DFT results

MgSnCTe (R3m) was studied in PET-MAD-S 1.6 (machine-learned potential), where its stiffness matrix element C44 equals 12.65 GPa, its Voigt-Reuss-Hill Poisson ratio ν_VRH equals 0.284, its polycrystalline longitudinal elastic wave velocity vl equals 3.854 km/s, its polycrystalline shear wave velocity equals 2.116 km/s and its θD from the mean sound velocity equals 241.0 K.

Hf3Zr4Si (Pmm2) was studied in DFT (PBE), where its average DOS within approximately ±0.2 eV of the Fermi level equals 1.037 states/eV per atom.

WTi2 (I4/mmm) ((001) plane strained biaxially by +0.75%) was studied in optB88-vdW, where its average DOS within approximately ±0.2 eV of the Fermi level equals 1.717 states/eV per atom and its Fermi velocity averaged over the Fermi surface equals 2.701 10⁵ m/s.

Within r2SCAN meta-GGA, Mo3SiC4 (P-43m) (remark: doubtful: it includes the strain energy of another functional's geometry) is found to have a formation energy from the elements of 0.39 eV/atom.